- Al2Ir2CoCrV2 [P-4m2, #115]: r2SCAN meta-GGA magnetisation 0.11 T, spin polarisation at Fermi level 100 %
- PtPd3 [Cmmm, #65]: r2SCAN meta-GGA magnetisation 0.31 T, spin polarisation at Fermi level -51 %
- PuCa2NaBr8 [P2/m, #10]: r2SCAN+U magnetisation 0.15 T
- TcAg3I2F6 [P-1, #2]: r2SCAN meta-GGA magnetisation 0.10 T, spin polarisation at Fermi level 75 %
- Ni2RuPt3 [Cmmm]: r2SCAN meta-GGA magnetisation 0.46 T, spin polarisation at Fermi level -15 %
- In4Zn4La3 [Immm, #71]: r2SCAN meta-GGA magnetisation 0.026 T, spin polarisation at Fermi level -17 %
- Sr7La [Fm-3m]: r2SCAN meta-GGA magnetisation 0.061 T, spin polarisation at Fermi level -41 %
- Al3Cu2Co [P4/mmm, #123]: r2SCAN meta-GGA magnetisation 0.11 T, spin polarisation at Fermi level 26 %